DFT results

Task: estimate the BEEF-vdW result for a Na substitutional on Sc in AlB2-type scandium diboride (1 out of 8).
Answer: average DOS within approximately ±0.4 eV of the Fermi level 0.253 states/eV per atom

Task: estimate the r2SCAN+rVV10 result for HfCoNiZn [F4̄3m].
Answer: average DOS within approximately ±0.4 eV of the Fermi level 0.666 states/eV per atom

Q: What does DFT (PBEsol) give for the (100) surface of η-AuSn4 [Ccce] (13.1 Å film) (remark: doubtful: the k-mesh, or the interpolation on it, may be too coarse)?
A: The average DOS within approximately ±0.2 eV of the Fermi level is 0.525 states/eV per atom.

Task: estimate the PET-MAD-S 1.6 (machine-learned potential) result for the (001) surface of CsI4 [P21/c] (20.4 Å film).
Answer: E_surf 0.1 J m⁻²

Task: estimate the mBEEF result for a neutral Al vacancy (next to 10 Al and 2 Cr) in CrAl7 [Fm-3m] (32-atom cell, Al-rich) (remark: doubtful).
Answer: ΔE_f 1.0 eV

Q: What does r2SCAN meta-GGA give for the (001) surface of Mg2Au9 [C2/m] (12.4 Å film)?
A: The average DOS within approximately ±0.2 eV of the Fermi level is 0.290 states/eV per atom.

Task: estimate the DFT (PBEsol) result for a neutral Ti vacancy (6-fold site) in Ti6AuAs2 [P31m] (27-atom cell).
Answer: average DOS within approximately ±0.4 eV of the Fermi level 0.900 states/eV per atom

Q: What does DFT (PBEsol) give for W substituting for Si (site 3 of 7) in 21R-SiC [R3m] (3.57% W)?
A: The calculated largest E_g near the Fermi energy is 1.366 eV and the calculated gap between the highest occupied and lowest unoccupied levels is 0.000 eV.
Measurements on undoped SiC (21R, R3m) find a band gap of 2.86 eV (exciton energy gap, at 4.2 or 6 K).

Q: What does HSE06 hybrid DFT give for Ni substituting for Pt (next to 8 Pt and 4 V) in V2Pt3 [I4/mmm] (1 in 15)?
A: The average DOS within approximately ±0.4 eV of the Fermi level is 0.520 states/eV per atom.

Q: What does HSE06+D3(BJ) give for a neutral S vacancy (site 2 of 3) in W2S3Te [P2/m] (24-atom cell, from the pure elements) (remark: doubtful: it includes the strain energy of another functional's geometry)?
A: The ΔE_f is 4.4 eV.

Q: What does DFT (PBEsol) give for a film, in (001) orientation, of ZrO₂ (~8 Å thick)?
A: The lattice parameter a is 3.658 Å, the lattice constant b is 3.658 Å, the average nearest-neighbor distance ⟨d_NN⟩ is 1.997 Å and the vertical height h between the lowest and highest atoms is 7.200 Å.

Task: estimate the HISS+SOC result for a (001) film of AuIn (about 13 Å thick, with Sn for the outermost In).
Answer: calculated band gap 0.0 eV